{"compound": "IrAl6Ge2", "space_group": "P-62m", "method": "r2SCAN", "principal component of the electric field gradient at the germanium site [×10²¹ V/m²]": 3.84, "electric field gradient asymmetry η at the germanium nucleus": 0.00, "magnitude of e²qQ/h at the Ge site [MHz]": 18.2, "highest zero-field quadrupole resonance frequency of the Ge nuclei [MHz]": 3.03}
{"compound": "Sc2GaSi", "space_group": "Amm2", "method": "r2SCAN", "principal component of the electric field gradient at the gallium site [×10²¹ V/m²]": -3.67, "electric field gradient asymmetry η at the gallium nucleus": 0.91, "magnitude of e²qQ/h at the Ga site [MHz]": 15.2, "highest zero-field quadrupole resonance frequency of the Ga nuclei [MHz]": 8.57, "principal component of the electric field gradient at the silicon site [×10²¹ V/m²]": -1.57, "electric field gradient asymmetry η at the silicon nucleus": 0.35}
{"compound": "Rb2Ag2SiS4", "space_group": "C2/c", "method": "r2SCAN+rVV10", "principal component of the electric field gradient at the silicon site [×10²¹ V/m²]": -0.77, "electric field gradient asymmetry η at the silicon nucleus": 0.60}
{"compound": "C12H18N4O", "space_group": "P-1", "method": "r2SCAN+rVV10", "principal component of the electric field gradient at the oxygen site [×10²¹ V/m²]": 16.2, "electric field gradient asymmetry η at the oxygen nucleus": 0.92, "magnitude of e²qQ/h at the O site [MHz]": 10.0, "highest zero-field quadrupole resonance frequency of the O nuclei [MHz]": 2.69}
{"compound": "TbFeGe2", "space_group": "P2_1/m", "method": "r2SCAN", "principal component of the electric field gradient at the iron site [×10²¹ V/m²]": 3.21, "electric field gradient asymmetry η at the iron nucleus": 0.37}
{"compound": "MgRh6SiP3", "space_group": "P-6m2", "method": "r2SCAN", "principal component of the electric field gradient at the magnesium site [×10²¹ V/m²]": -0.02, "principal component of the electric field gradient at the silicon site [×10²¹ V/m²]": 0.14, "electric field gradient asymmetry η at the silicon nucleus": 0.00, "principal component of the electric field gradient at the phosphorus site [×10²¹ V/m²]": -3.37, "electric field gradient asymmetry η at the phosphorus nucleus": 0.80}
{"compound": "C14H13BN6ORuS", "space_group": "P-1", "method": "r2SCAN+rVV10", "principal component of the electric field gradient at the sulfur site [×10²¹ V/m²]": 13.9, "electric field gradient asymmetry η at the sulfur nucleus": 0.88, "magnitude of e²qQ/h at the S site [MHz]": 23.2, "highest zero-field quadrupole resonance frequency of the S nuclei [MHz]": 13.0}
{"compound": "YFe2C2", "space_group": "Fddd", "method": "r2SCAN", "principal component of the electric field gradient at the yttrium site [×10²¹ V/m²]": -6.46, "electric field gradient asymmetry η at the yttrium nucleus": 0.17, "principal component of the electric field gradient at the iron site [×10²¹ V/m²]": 2.93, "electric field gradient asymmetry η at the iron nucleus": 0.09, "principal component of the electric field gradient at the carbon site [×10²¹ V/m²]": -1.63, "electric field gradient asymmetry η at the carbon nucleus": 0.92}